{"formula": "BiSbTe3", "case": "2D slab, two layers, parallel, Te over Te", "xc": "LDA", "electron affinity χ [eV]": 4.62}
{"formula": "Co6MoW", "sg": "P-6m2", "xc": "RPBE", "magnetic moment per atom [μB/atom]": 0.24}
{"formula": "HfCeO4", "sg": "P4/nmm", "case": "2 + 2 superlattice", "xc": "PBEsol", "E_form [eV/atom]": -3.45}
{"formula": "MgAgY", "sg": "P63/mmc", "xc": "PBE", "E_form [eV/atom]": -0.23}
{"formula": "InSe", "case": "sheet, two layers, turned 180°, Se over In", "xc": "PBE+D3", "calculated direct gap Eg,dir [eV]": 1.086}
{"formula": "ThSiTe", "sg": "I4/mmm", "xc": "r2SCAN", "lattice parameter a [Å]": 4.164, "lattice parameter c [Å]": 18.64, "density [g/cm³]": 7.971, "average nearest-neighbor distance ⟨dNN⟩ [Å]": 3.069, "mean Si–neighbor distance (8 nearest neighbors) [Å]": 2.999, "lab value": "ThSiTe (tetragonal): density = 8.07 g/cm³ (powder, calculated from X-ray cell)"}
{"formula": "PbBr2", "case": "2D slab, two layers, turned 180°, Br over Pb", "xc": "HSE06@PBE", "calculated direct gap Eg,dir [eV]": 3.591}
{"formula": "CsKSn2I6", "sg": "P4/mmm", "case": "1 + 1 superlattice", "xc": "BLYP", "hole effective mass (harmonic mean over directions) [m_e]": 0.098}
{"formula": "Mo2TeSSe2", "sg": "R3m", "case": "1 + 1 superlattice", "xc": "GW (G0W0 from PBE)", "calculated Eg [eV]": 0.74}
{"formula": "Ni3Cu3Ir2", "sg": "P2/c", "case": "2 + 2 superlattice", "xc": "r2SCAN+rVV10", "magnetic moment per atom [μB/atom]": 0.37}
{"formula": "InCuAu2", "sg": "Pmmm", "xc": "LDA", "calculated Eg [eV]": 0.00}
{"formula": "GaInSSe", "case": "2D slab, two layers, turned 180°, Se over a hollow", "xc": "GLLB-SC", "calculated direct gap Eg,dir [eV]": 2.152}
{"formula": "Sn2Ge2Se2TeS", "sg": "Pm", "case": "1 + 1 superlattice", "xc": "r2SCAN+rVV10", "mean Te–neighbor distance (3 nearest neighbors) [Å]": 2.747, "mean S–neighbor distance (3 nearest neighbors) [Å]": 2.642}
{"formula": "Al3InAs2P2", "sg": "Amm2", "case": "1 + 1 superlattice", "xc": "TASK", "calculated Eg [eV]": 2.11}
{"formula": "Mg4ZnCdAs4", "sg": "P-4m2", "case": "2 + 2 superlattice", "xc": "PET-OMat-S (machine-learned potential)", "E_form [eV/atom]": -0.38}
{"formula": "CoNi2Cu3", "sg": "P3m1", "xc": "r2SCAN", "DOS near EF (about ±0.4 eV) [states/eV per atom]": 0.744, "electron spin polarization in an energy window around EF [%]": -52.33, "maximum local spin moment [μ_B]": 1.920}
{"formula": "Ti2Hf2CN", "sg": "I-4m2", "case": "1 + 1 superlattice", "xc": "r2SCAN", "remark": "doubtful: it includes the strain energy of another functional's geometry", "E_form [eV/atom]": -1.06}
{"formula": "BeSiCS", "case": "sheet, two layers, parallel, S over Be", "xc": "PBE+D3(BJ)", "remark": "doubtful", "electron affinity χ [eV]": 4.73}
{"formula": "ZnCdSe2", "sg": "P63mc", "xc": "PBE", "average volume per atom [Å³/atom]": 26.6}
{"formula": "InS", "case": "2D slab, two layers, parallel, S over S", "xc": "PBE+D3(BJ)", "E_vac − E_VBM [eV]": 6.20}
{"formula": "SnTiLaNaO6", "sg": "P4/mmm", "case": "2 + 2 superlattice", "xc": "LDA", "remark": "doubtful: it includes the strain energy of another functional's geometry", "E_form [eV/atom]": -2.83}
{"formula": "Ge4SSeTe2", "sg": "Pm", "xc": "LDA", "remark": "doubtful: the gap is so narrow that the bands may be inverted", "electron band mass [m_e]": 0.29}
{"formula": "Pb3CdSe4", "sg": "C2/m", "xc": "r2SCAN", "hole effective mass (harmonic mean over directions) [m_e]": 0.215}
{"formula": "Sn2Pb2SeSTe2", "sg": "P4/mmm", "case": "2 + 2 superlattice", "xc": "LDA", "E_form [eV/atom]": -0.34}